Calculated properties

Within DFT (r2SCAN), the NaBeAs(11-20) surface in P6_3/mmc, #194 (7.6 Å film) is found to have an electron affinity of 2.7 eV.

ordered NiGe0.5Si0.5 in Pmc2_1, #26 was studied in DFT (PBE), where its cell volume per atom equals 13 A^3/atom.